Relaxed structures from a DFT study of Ti on Al's site next to Zr on Al's site in AlN (P63mc)

They can include metastable forms, forms that only their symmetry keeps from distorting, and reference structures, such as a clean host or a free molecule. Many lattices were held, and may come from another functional. Learned potentials proposed many of the starting structures, and made any amorphous part.

A supercell with the defect (78 Al, 80 N, 1 Ti and 1 Zr atoms, charge -2), relaxed in r2SCAN:
160
Lattice="-12.4285 0 0 6.2142 -5.3817 9.9579 -1.5536 13.4542 0" pbc="T T T"
Al -6.204 1.794 0.009
Al -3.116 1.799 0.007
Al -12.477 1.893 0.038
Al -9.272 1.891 0.037
Al -7.733 4.513 0.003
Al -1.583 4.522 0
Al -6.204 7.186 0.001
Al -10.841 9.823 0.004
Al -1.588 9.825 0.002
Al -7.762 9.863 0.002
Al -4.665 9.871 0.001
Al -9.275 12.542 0.013
Al -3.152 12.546 0.012
Al -6.214 12.563 0.011
N -10.875 -0.878 1.932
N -7.755 -0.896 1.911
N -4.661 -0.892 1.91
N -1.566 -0.895 1.91
N -9.285 1.828 1.938
N -6.203 1.798 1.91
N -3.118 1.799 1.909
N -0.037 1.83 1.94
N -10.877 4.487 1.896
N -7.752 4.495 1.901
N -4.66 4.483 1.893
N -1.566 4.5 1.9
N -9.319 7.167 1.895
N -6.209 7.181 1.905
N -3.112 7.173 1.894
N -0.002 7.177 1.889
N -10.872 9.854 1.9
N -7.759 9.861 1.91
N -4.669 9.865 1.909
N -1.555 9.855 1.898
Al -10.875 0.901 2.427
Al -7.762 0.898 2.496
Al -4.66 0.898 2.502
Al -1.559 0.898 2.495
Al -9.316 3.605 2.497
Al -6.21 3.588 2.493
Al -3.107 3.589 2.491
Al -0.008 3.607 2.502
Al -10.88 6.279 2.478
Al -7.765 6.281 2.489
Al -4.657 6.274 2.486
Al -1.554 6.287 2.485
Al -9.325 8.968 2.483
Al -6.212 8.966 2.524
Al -3.105 8.971 2.483
Al 0 8.974 2.488
Al -10.898 11.675 2.457
Al -7.767 11.661 2.496
Al -4.661 11.663 2.496
Al -1.53 11.675 2.456
N -9.313 -1.804 4.384
N -6.211 -1.788 4.384
N -3.11 -1.788 4.384
N -0.008 -1.806 4.383
N -7.763 0.899 4.395
N -4.66 0.895 4.401
N -1.556 0.895 4.394
N 1.551 0.909 4.373
N -9.329 3.596 4.388
N -6.212 3.585 4.385
N -3.098 3.58 4.384
N -0.002 3.6 4.399
N -7.781 6.268 4.37
N -4.643 6.262 4.368
N -1.545 6.275 4.375
N 1.544 6.276 4.37
N -9.329 8.964 4.366
N -3.1 8.964 4.366
N 0 8.966 4.388
N -6.213 8.95 4.451
Al 1.553 -0.896 4.938
Al -7.772 -0.899 4.977
Al -4.661 -0.904 4.991
Al -1.548 -0.902 4.977
Al -9.33 1.794 4.963
Al -6.215 1.794 4.988
Al -3.103 1.789 4.985
Al 0.005 1.795 4.964
Al -7.773 4.477 4.98
Al -4.652 4.472 4.98
Al -1.555 4.488 4.984
Al 1.553 4.491 4.982
Al -6.212 7.112 4.999
Al -9.333 7.177 4.959
Al -3.096 7.176 4.961
Al 0 7.176 4.979
Al -7.796 9.875 4.984
Al -4.632 9.875 4.985
Al -1.556 9.861 4.988
Al 1.557 9.862 4.988
N -6.353 -3.512 6.839
N -2.967 -3.514 6.84
N -6.214 6.916 6.838
N -9.372 7.171 6.831
N -3.057 7.168 6.832
N 0.009 -3.609 6.888
N 3.098 -3.604 6.889
N -7.785 -0.871 6.873
N -4.66 -0.9 6.889
N -1.534 -0.878 6.873
N 1.551 -0.907 6.859
N -6.213 1.795 6.884
N -3.097 1.777 6.881
N 0.005 1.797 6.87
N 3.092 1.785 6.867
N -7.798 4.432 6.855
N -4.628 4.431 6.854
N -1.549 4.476 6.883
N 1.547 4.483 6.88
N 0 7.167 6.873
Al -7.842 6.252 7.444
Al -4.586 6.25 7.444
Ti -6.214 8.935 7.412
Al -6.239 -1.779 7.481
Al -3.083 -1.781 7.483
Al 0 -1.812 7.455
Al 3.108 -1.805 7.454
Al -7.778 0.91 7.46
Al -4.661 0.895 7.471
Al -1.539 0.897 7.465
Al 1.549 0.882 7.453
Al -6.214 3.61 7.459
Al -3.097 3.568 7.479
Al 0.003 3.584 7.468
Al 3.094 3.572 7.471
Al -1.544 6.272 7.474
Al 1.544 6.276 7.473
Al -3.126 8.938 7.504
Al 3.126 8.941 7.503
Al 0 8.961 7.469
N -4.408 6.121 9.3
N 4.409 6.125 9.299
N -1.537 -4.483 9.409
N 1.555 -4.484 9.375
N 4.645 -4.478 9.408
N 0.009 -1.798 9.365
N 3.1 -1.789 9.365
N -6.266 -1.708 9.372
N -3.055 -1.708 9.374
N -4.66 0.901 9.369
N -1.526 0.909 9.367
N 1.544 0.883 9.361
N 4.644 0.922 9.363
N -3.072 3.536 9.376
N 3.069 3.544 9.371
N -6.214 3.589 9.363
N 0.004 3.587 9.367
N -1.509 6.273 9.373
N 1.511 6.279 9.372
Zr -6.212 7.293 9.431
N -4.661 -4.07 9.466
Al -4.662 -0.904 9.949
Al -6.216 1.798 9.946
Al 1.551 -0.903 9.951
Al -3.093 1.769 9.957
Al 3.087 1.782 9.956
